First-principles data

[DFT (r2SCAN)] copper scandium selenide Cu₄ScSe₄ [I-42m, #121]: plasma energy ħω_p = 2.41 eV, square root of the mean-square Fermi velocity = 2.89 ×10⁵ m/s, bulk resistivity × electron mean free path = 25.5 ×10⁻¹⁶ Ω m², plasma frequency along the direction where it is lowest = 2.40 eV, ħω_p (max) = 2.41 eV, resistivity scaling figure of merit ρλ for the best axis = 25.5 ×10⁻¹⁶ Ω m²
[r²SCAN shifted to the HSE06 gap] Sr₂NdCu₂NbO₈ [I4/mcm, #140]: long-wavelength index of refraction = 2.25, high-frequency dielectric constant = 5.05, refractive index n (λ = 589 nm) = 2.38, birefringence Δn at long wavelengths = 0.252, Δn at 589 nm = 0.359, νd = 10
[r²SCAN+U] cubic perovskite SrMnO₃: formation energy = -2.51 eV/atom
[DFT (r2SCAN)] calcium bismuth plutonium oxide CaBiPuO₆ [P-31c, #163]: shortest Pu–O distance = 2.01 Å, shortest Bi–O distance = 2.34 Å, shortest Ca–O distance = 2.42 Å
[DFT (r2SCAN)] strontium lanthanum nitride SrLaN₄ [C2, #5] (remark: metallic, and in good metals electrons carry most of the heat): κel at room temperature from the Wiedemann–Franz relation = 33 W/mK, B/G = 2.16, longitudinal elastic wave velocity (vl) = 5.16 km/s, transverse speed of sound = 2.76 km/s, average sound velocity = 3.09 km/s, characteristic Debye temperature Θ = 373 K, minimum lattice contribution to the thermal conductivity = 0.98 W/mK
[DFT (r2SCAN)] NaLaPd₂In₄ intermetallic [Amm2, #38]: electric field gradient Vzz at Na = 0.80 ×10²¹ V/m², asymmetry parameter of the electric field gradient at Na = 0.87, Na NQCC (absolute value) = 2.02 MHz, highest ν_NQR(Na) = 1.13 MHz, electric field gradient Vzz at La = 7.47 ×10²¹ V/m², asymmetry parameter of the electric field gradient at La = 0.38
[r²SCAN+rVV10] thallium cerium telluride Tl₉CeTe₆ [I4/m, #87]: elastic stiffness C16 = 0.5 GPa
[DFT (r2SCAN)] zirconium gold aluminum germanide Zr₃AuAl₃Ge₂ [P-62m, #189]: elastic stiffness C11 = 174 GPa, elastic stiffness C12 = 128 GPa, elastic stiffness C13 = 91.3 GPa, elastic stiffness C33 = 201 GPa, elastic stiffness C44 = 74.8 GPa